First-principles data

r2SCAN+U run on CuNa2Si4O10 (No. 2) finished: ⟨V_Bader⟩(Na) = 8.9 Å3, ⟨V_Bader⟩(Cu) = 11.6 Å3, ⟨V_Bader⟩(Si) = 2.8 Å3, ⟨V_Bader⟩(O) = 17.0 Å3